Calculated properties

gaseous FeBr(CO), name: bromo(carbonyl)iron; PBE0-D3(BJ)//ωB97X-D3(BJ) (remark: not checked against measurements); vertical ionization energy 8.64 eV; adiabatic ionization energy 8.19 eV; vertical electron affinity 1.17 eV; adiabatic electron affinity 1.38 eV; anion vertical detachment energy 1.53 eV
zircon (ZrSiO4), F–H complex (F_O–H_i), charge-state-specific ground-state geometry; DD-r²SCAN (remark: not checked against measurements); transition level above valence band (0/-1) 6.74 eV; pressure coefficient of the transition level's height above the valence band (0/-1) 25 meV/GPa; pressure coefficient of the transition level's depth below the conduction band (0/-1) 2 meV/GPa
Si4O5N2 on Si(001), Si dangling bond (backed by three Si, a model of the Pb1 centre) near the interface, 1.0 Å into the Si from interface 2, total charge 0, reaction: Si• + NH3 → Si-NH2 + H; HSE06 (remark: one path at one site in one model; the bonds that change differ from those named; the released atom ends up bonded, not free; not checked against measurements); energy of the final state relative to the neutral dangling bond alone and NH3 in the gas 0.72 eV
monoclinic (P21/c) HfO2, clamped to the polar phase's (111) plane at +2% biaxial strain, in its own lowest orientation; LDA (remark: not checked against measurements); mean static permittivity (at fixed strain) 18.5; static permittivity normal to the film (at fixed strain, with its long axis at about 55° to the film's normal, its twofold axis at about 55° to the film's normal and the normal within its obtuse angle) 19.2; mean optical permittivity 5.14; lowest principal static permittivity (at fixed strain) 15.3; middle principal static permittivity (at fixed strain) 19.6; highest principal static permittivity (at fixed strain) 20.5
α-quartz SiO2 (P3221), Mg on Si's site next to interstitial F, charge -2, spin 1/2, about C1 symmetry, nucleus: Si with 4 O at 1.59 to 1.62 Å, 3.25 Å from the atom with the most spin; HSE06 (remark: the isotropic part lacks core polarization); isotropic ²⁹Si hyperfine coupling a 2.98 MHz; axial ²⁹Si hyperfine coupling b (A∥ = a + 2b) -0.38 MHz
conversion of the ring species cyclo[C(CHCH3)CHCHCHCH]* to cyclo[C(CHCH2)CHCHCHCH]* with release of H* onto Ir(211); rev-vdW-DF2; C-H distance in the transition state (breaking bond) 1.44 Å; magnitude of the transition state's imaginary frequency (rigid slab) 762 cm-1; net Bader charge on the adsorbate in the transition state -0.21 e; zero-point correction to the forward barrier -0.13 eV
otherwise clean In0.5Ga0.5P(110), reaction CH3* + H* → CH4(g) (recombinative desorption) at two bonded surface atoms (Ga-CH3 and P-H), 1.36 nm² cell; transition-state theory on r²SCAN+rVV10 (remark: this method missed its lab check on barriers; a higher saddle may lie on the way; one random arrangement of the alloy); log10 of the rate constant of crossing the barrier in s⁻¹ (400 °C) 0.5; log10 of the rate constant of crossing the barrier in s⁻¹ (550 °C) 2.8; log10 of the rate constant of crossing the barrier in s⁻¹ (700 °C) 4.4
gas-phase reaction [PbBr2]2 → 2 PbBr2; ωB97M-V//PBE0-D3(BJ) (remark: not checked against measurements); dissociation enthalpy at 298 K 121.2 kJ/mol; Gibbs energy of reaction at 298 K and 1 bar 68 kJ/mol; Gibbs energy of reaction at 500 K and 1 bar 29 kJ/mol; Gibbs energy of reaction at 700 K and 1 bar -11 kJ/mol
gaseous Co(PF3)2⁺, cation of: bis(trifluorophosphine)cobalt; ωB97M-V//ωB97X-D3(BJ); ground-state spin multiplicity 3
F⁺ elimination from COF2⁺ in vacuum to yield FCO; ωB97M-V//ωB97X-D3(BJ) (remark: not checked against measurements); dissociation energy at 0 K 9.87 eV
cubic aluminium (Fm-3m), Rh replacing Al at the peak of the γ-surface path for a 1/6[11-2] displacement on (111); RPBE on r²SCAN geometries (remark: not checked against measurements); segregation energy (on the site nearest the fault plane, negative if bound) 0.060 eV; segregation energy (on the lowest site near the fault, negative if bound) -0.047 eV
amorphous In-Ga-Zn oxide (In:Ga:Zn = 4:2:3), Zn atom (bonded to 5 O at 2.00 to 2.19 Å), defect-free, quenched sample 1; LAK on r²SCAN geometries (remark: such values missed their lab check; a learned potential made the glass); quadrupole coupling C_Q of ⁶⁷Zn 18.4 MHz
Si(100)-(2×1):H with one H per dimer atom, reaction Si-H* + aniline → Si-NHPh* + H2, 1.18 nm² supercell, gas pressure 10 Pa; transition-state theory on r²SCAN+rVV10 (remark: this method missed its lab check on sticking probabilities; a lower path may exist; with estimated vibrations); log10 of the prefactor of the reaction from the adsorbed state in s⁻¹ (250 °C) 11.2; log10 of the rate constant of the reaction from the adsorbed state in s⁻¹ (250 °C) -5.1
HCOOH adsorbed on the clean W(110) surface, 0.88 intact molecules per nm²; vdW-DF2; shortest bond from adsorbate C to surface W 2.24 Å
perovskite-type CaTiO3 with 2 Nb on the Ti sublattice and 1 vacancy on the Ca sublattice per 8 formula units, lowest-energy config. found, stress = 0, SG P1, pseudocubic a ≤ b ≤ c; PBEsol (remark: the same calculation in PBEsol on the r2SCAN+rVV10 structure missed its lab check); optical permittivity along a 6.07; optical permittivity along b 5.91; optical permittivity along c 5.97
a-InGaZnO (In:Ga:Zn = 3:1:1), O atom (bonded to 2 In, 1 Ga and 1 Zn; 3.20 Å from the defect) at an O vacancy (charge +2; the missing O was bonded to 2 In and 2 Zn; nearest metals Zn at 2.2 Å, Zn at 2.7 Å, In at 2.9 Å, Ga at 3.1 Å and Ga at 3.1 Å); r2SCAN (remark: not checked against measurements; a learned potential made the glass; without the cell's charged background, about 0.2 eV higher per unit of positive charge; with the core hole its sign may differ); initial-state O 1s binding-energy shift (relative to its element's mean in the defect-free film) 0.43 eV; initial-state O 1s binding-energy shift (relative to the same atom without the defect) 0.22 eV
gallium mononitride, Cd incorporated on the Ga sublattice, Δμi = 0 for all elements, relative to the elemental phases; rev-vdW-DF2 with HSE06 band edges (remark: not checked against measurements); formation energy with Fermi level in mid gap 3.23 eV; most stable charge with Fermi level in mid gap -1 e
loss of one I atom from adsorbed Al(C2H5)2I to the surface, forming Al(C2H5)2* and I*, on Al-terminated Al3Ti(110); rev-vdW-DF2; Al-I distance in the transition state (breaking bond) 3.13 Å; magnitude of the transition state's imaginary frequency (rigid slab) 14 cm-1; net Bader charge on the adsorbate in the transition state -0.76 e; zero-point correction to the forward barrier 0.01 eV
clean Ru(0001), Zr atom (bonded to 3 N and 5 C) of intact adsorbed ZrCp(NMe2)3, adsorption density 0.99 nm⁻²; RPBE ΔSCF on r²SCAN+rVV10 geometries (remark: its lab check passed, but had no case like this; its calibration, in a metal, may not carry over; less sure for a transition metal in a compound); core-level Zr 3d5/2 binding energy (from the Fermi level, calibrated to one measured line) 180.34 eV
a-InGaZnO (In:Ga:Zn = 2:3:1), O atom (bonded to 3 Ga; 3.60 Å from the defect) at interstitial H (charge -1; as a hydroxyl; nearest metals Ga at 2.4 Å, In at 2.6 Å, Ga at 2.6 Å, In at 3.0 Å and Zn at 3.1 Å); LAK on r²SCAN geometries (remark: such values missed their lab check; a learned potential made the glass; metals trap two of the electrons, and in HSE06 such forms are almost never as stable as charge +1); quadrupole coupling C_Q of ¹⁷O 5.49 MHz
tetragonal copper dialuminide (I4/mcm), 0.2 at.% Al-rich; r²SCAN + dilute-defect thermodynamics (remark: this method missed its lab check on diffusion in compounds; a lower path may exist); effective activation energy at 300 °C of diffusion by the Cu antisite-vacancy pair, formation plus migration (in the basal plane) 3.41 eV; effective activation energy at 300 °C of diffusion by the divacancy, formation plus migration (in the basal plane) 2.55 eV
single Al adatom on substrate-free graphene with a Stone-Wales defect; r²SCAN+rVV10 (remark: this method missed its lab check); binding energy (at its deepest site, against the free atom, positive if bound) 1.71 eV; energy relative to the free atom (at the transition state for passing through) 2.41 eV; energy relative to bulk Al (at its deepest site) 2.03 eV; energy relative to bulk Al (at the transition state for passing through) 6.15 eV; energy relative to an adatom on the pristine sheet (at its deepest site) -0.64 eV; energy relative to an adatom on the pristine sheet (at the transition state for passing through) 3.49 eV
gaseous HfF3(OH), name: trifluoro(hydroxo)hafnium; ωB97M-V//ωB97X-D3(BJ); Hf 5d share of the extra electron's orbital in the relaxed anion 42 %; Hf 6s share of the extra electron's orbital in the relaxed anion 42 %; share of the extra electron's orbital in the relaxed anion that lies outside the free atoms' occupied shells 11 %; root-mean-square radius of the extra electron's orbital in the relaxed anion 1.9 Å
gaseous GaCl(OCH2CF3), name: chloro(2,2,2-trifluoroethoxo)gallium; ωB97M-V//ωB97X-D3(BJ) (remark: not checked against measurements); adiabatic ionization energy (the cation is rearranged) 7.56 eV